[r²SCAN+D3(BJ)] AgO₂F (C222₁) (remark: doubtful): mean distance from the Ag site to its 4 nearest neighbours = 2.080 Å